Simulation summary

1. gaseous BBr3(PMe3), name: tribromo(trimethylphosphine)boron: ωB97M-V//ωB97X-D3(BJ) B 2p share of the extra electron's orbital in the fragmented anion 50 %, Br 4p share of the extra electron's orbital in the fragmented anion 22 %, B 2s share of the extra electron's orbital in the fragmented anion 6 %, C 2p share of the extra electron's orbital in the fragmented anion 5 %, share of the extra electron's orbital in the fragmented anion that lies outside the free atoms' occupied shells 13 %, root-mean-square radius of the extra electron's orbital in the fragmented anion 1.9 Å